Computed values

r2SCAN+rVV10 gives 1T-NiTe2 (space group P-3m1) a single-layer E_vac − E_VBM (E_vac − E_F for a metal) of 4.60 eV, a work function difference ΔΦ between the two faces of a free-standing layer of 0.00 eV, a theoretical band gap increase from bulk to freestanding monolayer of 0.00 eV, a net magnetic moment per unit area of a freestanding monolayer of 0 μB per nm² and an exfoliation energy per unit area of 36.0 meV Å⁻².

r2SCAN+rVV10 predicts that CrTe₅ (space group P2/m, #10) has a single-layer E_vac − E_VBM (E_vac − E_F for a metal) of 5.27 eV, a work function difference ΔΦ between the two faces of a free-standing layer of 0.00 eV, a theoretical band gap increase from bulk to freestanding monolayer of 0.00 eV, a net magnetic moment per unit area of a freestanding monolayer of 8.7 μB per nm² and an exfoliation energy per unit area of 23.4 meV Å⁻².

r2SCAN+D4 predicts that 1T-HfTe2 (space group P-3m1) has a single-layer E_vac − E_VBM (E_vac − E_F for a metal) of 4.81 eV, a work function difference ΔΦ between the two faces of a free-standing layer of 0.00 eV, a theoretical band gap increase from bulk to freestanding monolayer of 0.00 eV, a net magnetic moment per unit area of a freestanding monolayer of 0 μB per nm² and an exfoliation energy per unit area of 15.0 meV Å⁻².

r2SCAN+rVV10 predicts that CaF (space group P4/nmm) has a single-layer E_vac − E_VBM (E_vac − E_F for a metal) of 3.90 eV, a work function difference ΔΦ between the two faces of a free-standing layer of 0.00 eV, a theoretical band gap increase from bulk to freestanding monolayer of 0.00 eV, a net magnetic moment per unit area of a freestanding monolayer of 0 μB per nm² and an exfoliation energy per unit area of 101.5 meV Å⁻².